Simulation summary

Compound, Symmetry, Functional, Result
ordered Ga0.875Al0.125As, F-43m, r2SCAN shifted to the HSE06 gap, absorption coefficient at 589 nm from direct transitions 3.7 per μm; theoretical maximum power conversion efficiency of a 0.5 μm thick solar cell from direct absorption 29.5 %
NaAlNb(PO4)3, R3c, r2SCAN, Al 3p electron count per atom (filled states) 0.8; centre of gravity of the occupied Al 3p states with respect to the top of the valence band -5.67 eV; Nb 4d electron count per atom (filled states) 2.5; centre of gravity of the occupied Nb 4d states with respect to the top of the valence band -5.00 eV; P 3p electron count per atom (filled states) 1.1; centre of gravity of the occupied P 3p states with respect to the top of the valence band -5.42 eV
AuTe2Se, C2/m, r2SCAN+rVV10, interband contribution to ε2 at 3 eV 4.8; interband contribution to ε2 at 5 eV 3.7
Mn5Si2, P41212, r2SCAN, magnetic moment 0.1 Bohr magnetons per atom
La6Ir3As, P2_1/m, r2SCAN, density of states at the Fermi level with spin-orbit coupling 0.56 per eV per atom
Mg4In5Bi2, P-1, r2SCAN, (ρλ)_max (worst transport axis) 22.8 ×10⁻¹⁶ Ω m²
Ca4Fe9O17, P1, r2SCAN+U, shear modulus of elasticity 57.7 GPa; Young's modulus of elasticity 153 GPa; Poisson's ratio σ 0.32; mass density 4.36 g/cm3; bulk modulus (K) 145 GPa; universal elastic anisotropy (AU) 0.14
CaFePoO6, P-31c, HSE06, largest sphere-integrated Fe moment magnitude 3.33 μB; largest sphere-integrated O moment magnitude 0.12 μB
Rb3K(CO3)2, P-3m1, r2SCAN with spin–orbit coupling, r2SCAN Eg w/ SOC 4.00 eV
Sc4PdAg2Ga, R-3m, r2SCAN, avg. Bader charge (Sc) 1.54 e; avg. Bader charge (Pd) -1.86 e; avg. Bader charge (Ag) -1.42 e; avg. Bader charge (Ga) -1.45 e
VPdPt2, I4/mmm, r2SCAN, (ρλ)_max (worst transport axis) 19.5 ×10⁻¹⁶ Ω m²
GeIrO4, Cmmm, r2SCAN, volume 10 Å³ per atom